First-principles data

CaRhSi (P4/nmm); HSE; density of states within about 0.2 eV of the Fermi energy: 0.362 states/eV per atom